Computed values

With HSE, we obtain for InAl<sub>7</sub>As<sub>5</sub>Bi<sub>3</sub> (space group R3m, No. 160) (in the InAl<sub>7</sub>As<sub>5</sub>Sb<sub>3</sub> lattice) a calculated direct gap E<sub>g</sub>,dir of 0.600 eV. With rSCAN, we obtain for BeAg2PbO4 (space group I-4) an electronic DOS in a window of about ±0.2 eV centered on the Fermi energy of 0.415 states/eV per atom. Calculations on Li<sub>2</sub>TeI<sub>3</sub>Br<sub>3</sub> (space group Cm, No. 8) with optB88-vdW yield a K<sub>0</sub> of 14 GPa. With GGA-PBEsol, we obtain for InGa3P3Sb (space group P3m1) (-1.6% biaxial strain in the (11-20) plane) an elastic strain energy of 4.835 meV/atom and a mean in-plane stress σ<sub>∥</sub> (positive = tensile) of -2.142 GPa. Calculations on K<sub>4</sub>OCl<sub>2</sub> (space group I4/mmm, No. 139) with DD-RSH-CAM yield a calculated direct gap E<sub>g</sub>,dir of 4.428 eV. With SOGGA, we obtain for BaInO<sub>3</sub> (space group Pm-3m, No. 221) a calculated band gap of 0.00 eV. Calculations on Ag<sub>2</sub>Zn (space group Fmmm, No. 69) with HSE yield a ΔE<sub>f</sub> of -0.05 eV per atom. Calculations on BaTiRhP₂ (space group F222, orthorhombic) with HSE12 yield a calculated band gap of 0.00 eV. Calculations on Y<sub>2</sub>ZnTiO<sub>6</sub> (space group R-3, No. 148) with GGA-PBEsol yield an elastic-constant Debye temperature T<sub>D</sub> of 447.4 K. With r²SCAN, we obtain for LaRu<sub>2</sub>Si<sub>2</sub>N (space group I4/mmm, No. 139) (uniaxial strain ε = -3% along [110]) an average transverse strain of 0.910 %. With GGA-PBEsol, we obtain for zincblende ZnS a K<sub>0</sub> of 79 GPa. When ZnS (F-43m) is measured, the bulk modulus is 77 GPa (zincblende, low-temperature limit). With evGW0@r2SCAN, we obtain for RbLiCd<sub>3</sub>O<sub>4</sub> (space group Cm, No. 8) (ε = +1% along [010], all other strain components zero) a calculated band gap of 1.96 eV. With r²SCAN, we obtain for CsWBr<sub>6</sub> (space group R-3m, No. 166) ((0001)-plane biaxial strain: +1.5%) a cell length a of 10.40 Å, a c lattice constant of 9.190 Å, a volumetric mass density of 4.610 g/cc, a mean nearest-neighbor separation of 2.651 Å, a minimum first-shell coordination distance d<sub>min</sub> of W of 2.493 Å and a first-shell W bond distance (max.) of 2.493 Å. With PET-MAD-S 1.6 (machine-learned potential), we obtain for Ra<sub>3</sub>SrO<sub>4</sub> (space group Cmmm, No. 65) a G<sub>H</sub> of 30.84 GPa, a Hill-averaged Young's modulus of 81.01 GPa, a Voigt-Reuss-Hill Poisson ratio ν<sub>VRH</sub> of 0.313, a polycrystalline longitudinal elastic wave velocity v<sub>l</sub> of 3.789 km s⁻¹, a v<sub>t</sub> (polycrystal) of 1.976 km s⁻¹ and an elastic-constant Debye temperature T<sub>D</sub> of 235.6 K. Calculations on K2HgSnTe4 (space group I-42m) with GGA-PBEsol yield a K<sub>0</sub> of 19 GPa. Calculations on CsBr<sub>3</sub> (space group P-1, No. 2) with r²SCAN yield a volume of 48.1 Å^3/atom.